DFT results

| Crystal | Functional | Remark | Result |
|---|---|---|---|
| tetragonal MgAs4(100)/tetragonal CuInS2(110) stack | r2SCAN+rVV10 | - | separation work 0.709 J m-2; minimum atom–atom distance between film and substrate 2.36 Å; interface dipole potential -0.460 eV |
| R32 Ni3Se2(01-12) on F-43m BAs(110) | r2SCAN+rVV10 | this method failed a lab check: work of separation | separation work 1.34 J m-2 |
| YAs/InP(001) stack | DFT-r2SCAN | - | energy per unit interface area -0.431 J m-2 |
| cubic AlP(110)/chalcopyrite MgGeAs2(100) stack | r2SCAN+rVV10 | - | separation work 1.04 J m-2; minimum atom–atom distance between film and substrate 2.34 Å; interface dipole potential 1.09 eV |
| fcc Au(111) on top of rhombohedral Y6WO12(10-11) | r2SCAN+rVV10 with HSE06 band edges | this method failed a lab check: a barrier's change between two metals on one substrate | n-SBH 1.46 eV; p-SBH 2.96 eV |
| rhombohedral NiS(02-21)/cubic AlP(110) stack | r2SCAN+rVV10 | this method failed a lab check: work of separation | separation work 1.20 J m-2 |
| Fe/CdS(0001) stack | r2SCAN with HSE06 band edges | this method failed a lab check: a barrier's change between two contacts on one III–V crystal; this method failed a lab check: a barrier's change between two nitrides or other such compounds on Si or Ge | n-SBH 0.177 eV; p-SBH 1.99 eV |
| B2 TiTc(110)/bcc Mo(110) stack, coincidence cell 2 | r2SCAN+rVV10 | - | separation work 5.73 J m-2; minimum atom–atom distance between film and substrate 2.61 Å; contact potential -0.103 eV |
| orthorhombic CaMnO3(010)/orthorhombic GeAsSe(001) stack | r2SCAN+rVV10 | - | separation work 0.601 J m-2; minimum atom–atom distance between film and substrate 2.74 Å; interface dipole potential 1.56 eV |
| trigonal SrZn2As2(0001)/monoclinic InTaO4(010) stack | r2SCAN+rVV10 | - | separation work 0.878 J m-2; minimum atom–atom distance between film and substrate 2.03 Å; interface dipole potential 0.170 eV |
| cubic ScPt(110)/half-Heusler YPtSb(110) stack | r2SCAN+rVV10 | this method failed a lab check: work of separation | separation work 2.31 J m-2 |
| R-3 MgTiO3(10-14) on I-42d CuGaS2(110) | r2SCAN+rVV10 with HSE06 band edges | - | valence band discontinuity ΔE_v (positive if higher in MgTiO3) -3.17 eV; conduction band discontinuity ΔE_c (positive if higher in MgTiO3) -0.0848 eV |
| cubic HfO2(111)/rhombohedral Bi2Te2S(0001) stack | r2SCAN+rVV10 | - | separation work 0.386 J m-2; minimum atom–atom distance between film and substrate 2.95 Å; interface dipole potential 0.216 eV |
| F-43m CdS(110) on Pnma K2SO4(010) | r2SCAN+rVV10 | - | separation work 0.513 J m-2; minimum atom–atom distance between film and substrate 2.29 Å; interface dipole potential 1.01 eV |
| hcp Er(10-11)/cubic BeSe(110) stack | r2SCAN+rVV10 | this method failed a lab check: work of separation | separation work 1.49 J m-2 |
| Pnma ScAlO3(100) on P42/nmc HfO2(100), fit 2 | r2SCAN+rVV10 with HSE06 band edges | - | valence band discontinuity ΔE_v (positive if higher in ScAlO3) -0.835 eV; conduction band discontinuity ΔE_c (positive if higher in ScAlO3) -0.603 eV |